{"compound": "amorphous HfO2 surface with OH at an areal density of 6.7 nm⁻²", "system": "C atom (bonded to 3 H and O; one of 4 alike) of intact adsorbed Ti(OMe)4, adsorbate coverage of 0.84 per nm²", "method": "HSE06 ΔSCF on r²SCAN+rVV10 geometries", "remark": "not checked against measurements; one small patch, and a learned potential made the glass; a bond of the surface opens", "core-level C 1s binding-energy shift (relative to C bonded to 3 H and O in gaseous Ti(OMe)4) [eV]": -1.33}
{"compound": "(101)-oriented alpha-cristobalite SiO2 with 4.9 Q3 Si-OH surface sites per nm²", "system": "band of the bend of OH bonded to Si (mixed with the Si-O stretch of OH bonded to Si; motion of the slab's own bonds; the higher in wavenumber of 2 such; 2 modes per cell) at the reacting site before the step Al-O-H* + HfCl4 → Al-O-HfCl3* + HCl (earlier: AlMe3 monomer binds at O-H and loses Me as CH4, then H2O replaces the grafted group's Me with OH, releasing CH4 (twice)), 1.6 nm² per periodic cell", "method": "GGA-PBEsol", "remark": "such values missed their lab check in r2SCAN+rVV10", "intensity-weighted band centre (harmonic) [cm-1]": 973}
{"compound": "the reaction RhCp(CO)2* → Rh(cyclo[CCHCHCHCH])(CO)2* + H* on Rh(211) precovered with 11.2 H per nm²", "system": "1.78 nm² cell", "method": "RPBE//rev-vdW-DF2", "remark": "an adsorbate's ring lies on the surface, and has nearly left its metal; the barrier may be too low, as DFT didn't follow the whole path; DFT didn't follow the whole path; the saddle is mainly another motion than the bond's breaking", "forward activation barrier from the adsorbed reactant [eV]": 0.78}
{"compound": "Ru(0001), with a full layer of H in fcc hollows", "system": "recoil ejection of RuH from the surface, kick along the outward normal to the group RuH as a whole with ligands that it shared with its neighbours, which has 9 Ru-Ru, 2 Ru-H and 2 H-Ru bonds to the surface and whose Ru lies 1.04 Å below the highest atom, 1.01 nm² cell at 0 K", "method": "r²SCAN", "remark": "this method missed its lab check on differences between elements' cohesive energies", "unrelaxed removal energy of neutral RuH (all atoms fixed) [eV]": 8.63}
{"compound": "octafluorocyclobutane adsorbed on Si(100)-(2×1), with one NH2 and one H on each dimer, and every NH2 on the same side of the row", "system": "associative (non-dissociative) adsorption at 0.85 nm⁻²", "method": "RPBE-D3//r²SCAN+rVV10", "remark": "not checked against measurements", "adsorption energy E_ads (negative = exothermic) [eV]": -0.19}